Crystal, Space group, Case, Functional, Remark, Result
antipolar Pbca HfO2 (100) slab in vacuum (4 cation layers), -, "Miller indices referred to a 10.0 × 5.2 × 5.0 Å cell, clean surface", one-shot HSE06 on r2SCAN+rVV10 orbitals and geometries, not checked against measurements; it may have no barrier to the lower form; only metastable, γ_surf (mean of both faces) 1.95 J m-2; energy above the bulk monoclinic (P21/c) polymorph 858.3 meV per cation
IGZO, P2/m, "nearest-neighbor Ga_Zn–N_O pair, Ga and Zn ordered in rows, charge +1, spin 1/2, on the O site with 2 Ga and 2 Zn at a mean 2.03 Å, about Cs symmetry, nucleus: Ga with 3 O at 1.86 to 1.91 Å and 1 N at 1.93 Å, part of the defect, 1.93 Å from the atom with the most spin", DD-PBE0 on HSE06 geometries, -, CQ(⁶⁹Ga) 18.2 MHz; spin density integrated over the atom's Voronoi cell -0.006 electrons